Simulation summary

compound  symmetry  case  theory  result
C2V3Zn  P63/mmc  -  r2SCAN meta-GGA  root mean square Fermi velocity 2.41 10⁵ m/s; plasma frequency ωp along a 2.84 eV; b-axis plasma frequency 2.84 eV; ωp (E ∥ c) 1.80 eV
Hg3K2NiO6  R-3  temperature: 600, bands: hse06, carriers: electrons, doping: 19  perturbation theory (r2SCAN+U)  ion-clamped dielectric constant passed to AMSET 5.2
GeHfIr4Sb3Ti3  R3m  spin-orbit: if heavy  Ziman's formula (on r2SCAN's electron-phonon coupling, with PBEsol's spin-orbit correction)  (1/ρ)(dρ/dT) of the phonon-limited resistivity at room temperature in r2SCAN with any SOC correction 0.372 % per K
Si3Tc5  I4/mcm  -  DFT (PBEsol)  calculated band gap Eg 0.0 eV
C5GeSi4  Imm2  -  r2SCAN meta-GGA  G-modulus 194 GPa; Young's modulus E 450 GPa
Al2O6W(110) surface  P42/mnm  -  r2SCAN meta-GGA  surface energy σ 1.0 J/m²
Ag3Li3Lu6Mg20S32  R32  -  HSE06 hybrid DFT  calculated min. direct gap 3.25 eV
CsMoBr4  P2/m  -  Boltzmann equation in r2SCAN  mean relative phonon linewidth at room temperature (r2SCAN) 9.9 %
O7TiV2  C2  -  r2SCAN+U, of the electrons alone, at long wavelengths  birefringence 0.251; refraction index 2.434
Ba2CuO3  Cmcm  -  r2SCAN+U  calculated Kane parameter Ep for the transition across the lowest direct bandgap 0.85 eV; calculated optical absorption edge minus bandgap 0.09 eV; Δn at 589 nm 0.745; real part of the complex refractive index at 589 nm 2.46
AlB2O6Sb  C2  -  rev-vdW-DF2  calculated band gap Eg 4.1 eV
Pb4S4SeSr  I4/m  start: r²SCAN, carriers: holes  G0W0@r2SCAN  single-shot GW effective mass of holes in the lightest direction 0.32 m0; hole mass mh at the G_0W_0 level (max. over directions) 0.59 m0; assured hole DOS mass mdh from single-shot GW 2.15 m0; G0W0 Fermi surface complexity factor for holes 10.2; assured Fermi surface complexity factor for holes from G0W0 10.2